Calculated properties

Crystal & Space group & Method & Formation energy per atom [eV/atom] \\
\hline
HfZrCB & P4/mmm & PBEsol & -0.67 \\